{"formula": "W3Ge", "sg": "P4/nmm, tetragonal", "xc": "r²SCAN", "density [g/cm³]": 16.68, "cohesive energy [eV/atom]": 6.89, "states at Fermi level [per eV per atom]": 0.20}
{"formula": "CsK2As", "sg": "Fm-3m, cubic", "xc": "r2SCAN+rVV10", "density [g/cm³]": 3.47, "energy above competing phases [meV/atom]": -8, "cohesive energy [eV/atom]": 1.90}
{"formula": "Cd3IrO6", "sg": "Ia-3", "xc": "r²SCAN", "density [g/cm³]": 7.66, "energy above competing phases [meV/atom]": 83, "cohesive energy [eV/atom]": 3.73}
{"formula": "MgPdV2O6", "sg": "C2/m, monoclinic", "xc": "r2SCAN+U", "density [g/cm³]": 4.22, "energy above competing phases [meV/atom]": 83, "states at Fermi level [per eV per atom]": 0.12}